Calculated properties

With HISS, we obtain for osmium substituting for silicon in α-quartz silicon dioxide (P3221, no. 154) (μ_tot(q = -1) = 3 μB, μ_tot(q = -2) = 2 μB, q = -1 in a metastable atomic configuration) a mass-weighted displacement ΔQ between the charge states (-1/-2) of 5.95 amu^½ Å and a largest displacement of an atom between the charge states (-1/-2) of 0.49 Å.
Calculations on tungsten substituting for hafnium in baddeleyite-type hafnia (μ_tot(q = -2) = 2 μB, μ_tot(q = -3) = 1 μB, q = -3 in a metastable atomic configuration) with HSE (remark: one charge is never the lowest (negative U); the same atoms are lower as another defect; one charge would lose its carrier to a band) yield a mass-weighted displacement ΔQ between the charge states (-2/-3) of 3.47 amu^½ Å and a largest displacement of an atom between the charge states (-2/-3) of 0.23 Å.
Calculations on a nitrogen self-interstitial in β-silicon nitride (μ_tot(q = -1) = 0 μB, μ_tot(q = -2) = 1 μB, q = -1 in a metastable atomic configuration) with HSE (remark: one charge is never the lowest (negative U)) yield a mass-weighted displacement ΔQ between the charge states (-1/-2) of 2.19 amu^½ Å and a largest displacement of an atom between the charge states (-1/-2) of 0.33 Å.
With HSE, we obtain for a pair made of a substitutional tin atom and a single vacancy in c-silicon (net magnetization 1 μB (q = -1), 0 μB (q = -2)) (remark: it has rearranged away from the named sites) a mass-weighted displacement ΔQ between the charge states (-1/-2) of 0.82 amu^½ Å and a largest displacement of an atom between the charge states (-1/-2) of 0.05 Å.